DFT results

In$_2$AlGaAs$_2$Sb$_2$ (space group Pm) | DFT-PBE | InGaAsSb–InAlAsSb mixing energy (R3m endmembers as reference) 0.777 meV per atom